Calculated properties

Cl-covered Si(001)-2×1 with rebonded SB steps, reaction SiH4(g) + Cl* → H* + SiH3Cl(g) (exchange with a surface group; the two bonds swap partners) at a surface Si atom that is rebonded to a step, 4.73 nm² cell; transition-state theory on RPBE//r2SCAN+rVV10 (remark: not checked against measurements); log10 of the reaction rate per free site in s⁻¹ from the gas at 1 Torr and 400 °C -12.9; log10 of the reaction rate per free site in s⁻¹ from the gas at 1 Torr and 600 °C -9.1; log10 of the reaction rate per free site in s⁻¹ from the gas at 1 Torr and 800 °C -6.8; log10 of the reaction rate per free site in s⁻¹ from the gas at 1 Torr and 1000 °C -5.1
α-cristobalite SiO2(101) with 4.9 single silanols per nm², etch step (*O)SiF3 + NH3(g) → *OH + SiF3(NH2)(g) (NH3 breaking the last Si-O back bond; once the site has reacted with 2 HF), 1.63 nm² cell; transition-state theory on HSE06-D3(BJ)//r2SCAN+rVV10 (remark: r2SCAN+rVV10 missed its lab check on barriers; a higher saddle may lie on the way; a lower path may exist); log10 of the reaction rate per free site in s⁻¹ from the gas phase at 1 Torr and 250 °C -5.8; log10 of the reaction rate per free site in s⁻¹ from the gas phase at 1 Torr and 600 °C -2.8; log10 of the rate constant in s⁻¹ for reaction from the adsorbed state at 25 °C -12.3; log10 of the rate constant in s⁻¹ for reaction from the adsorbed state at 250 °C -1.3; log10 of the rate constant in s⁻¹ for reaction from the adsorbed state at 600 °C 4.6
H-terminated Si0.5Ge0.5(100)-(2×1) with one H per dimer atom, etch step (*Ge)(*Si)Si(OH)2 + H2O(g) → (*Si)Si(OH)3 + *GeH (H2O breaking the Si-Ge back bond; once the site has reacted with 1 H2O), at the Si that starts bonded to O at 1.64, O at 1.65, Si at 2.36 and Ge at 2.40 Å, whose 2.40 Å bond breaks, 1.22 nm² cell; transition-state theory on HSE06-D3(BJ)//r2SCAN+rVV10 (remark: r2SCAN+rVV10 missed its lab check on barriers; one random arrangement of the alloy); log10 of the reaction rate per free site in s⁻¹ from the gas phase at 1 Torr and 25 °C -10.9; log10 of the reaction rate per free site in s⁻¹ from the gas phase at 1 Torr and 250 °C -5.6; log10 of the reaction rate per free site in s⁻¹ from the gas phase at 1 Torr and 600 °C -2.6; log10 of the rate constant in s⁻¹ for reaction from the adsorbed state at 25 °C -7.6; log10 of the rate constant in s⁻¹ for reaction from the adsorbed state at 250 °C 0.6; log10 of the rate constant in s⁻¹ for reaction from the adsorbed state at 600 °C 4.9